First-principles data

formula & symmetry & case & functional & remark & result \\
\hline
hydroxylated m-HfO2(-111) slab with 2.3 singly coordinated and 2.3 bridge-bonded OH groups per nm² of surface & - & S atom (bonded to H and C, and to Hf of the surface; donating an H bond to O) of intact adsorbed PhSH, adsorbed at an areal density of 0.76/nm² & r²SCAN ΔSCF on r²SCAN+rVV10 geometries & its lab check passed, but had no case like this & S 2p3/2 XPS binding energy referred to the vacuum level of the surface before adsorption and calibrated to a single measured peak 168.32 eV \\
low-density amorphous structure of InGaZnO4 at 5.53 grams per cubic centimetre & - & O atom (bonded to 1 In, 1 Ga and 1 Zn; 3.75 Å from the defect) at interstitial H (charge +1; as a hydroxyl; nearest metals Ga at 2.3 Å, Zn at 2.6 Å, Zn at 2.9 Å, Zn at 3.6 Å and Zn at 3.6 Å) & r²SCAN & such values missed their lab check; a learned potential made the glass; includes a lasting rearrangement of the glass & ¹⁷O quadrupole coupling constant (C_Q) 4.76 MHz; EFG asymmetry parameter η 0.65 \\
the gas-phase ligand exchange RhF6 + SiH2Cl2 → RhHF5 + SiHCl2F & - & - & CCSD(T)//ωB97X-D3(BJ) & not checked against measurements; a large T1 diagnostic; a species has a lower, rearranged form & enthalpy change of the reaction at 298 K -190.8 kJ/mol \\
α-GeTe & R3m & B on Ge's site & G0W0@r²SCAN + r²SCAN+rVV10 relaxation energies & spin-orbit coupling matters here, and is left out; not converged with the cell's size; not checked against measurements & trap level E_t − E_v (+1/0) 0.51 eV \\